Calculations on Sr2Ag (C2/m) with PBEsol yield a density of states within about 0.2 eV of the Fermi energy of 0.738 states/eV per atom, a Hill shear modulus of 10.23 GPa, a modulus of elasticity (Hill average) of 26.10 GPa, a Voigt-Reuss-Hill Poisson ratio ν_VRH of 0.276, a longitudinal sound velocity vl (polycrystalline) of 2.817 km s⁻¹ and a polycrystalline shear wave velocity of 1.566 km s⁻¹.
With PBEsol, we obtain for YScSn (P4/nmm) a density of states within about 0.2 eV of the Fermi energy of 1.038 states/eV per atom, a Hill shear modulus of 39.52 GPa, a modulus of elasticity (Hill average) of 99.72 GPa, a C11 of 98.91 GPa, a C12 of 63.59 GPa and a C13 of 36.41 GPa.
Calculations on the BaRhZn2 (11-20) surface (R3m) (d_slab = 6.5 Å) with HSE06 yield a density of states within about 0.2 eV of the Fermi energy of 0.325 states/eV per atom.
Calculations on the (100) surface of Ba6Au2Al (Fmmm) (8.5 Å film) with LDA yield a density of states within about 0.2 eV of the Fermi energy of 1.060 states/eV per atom.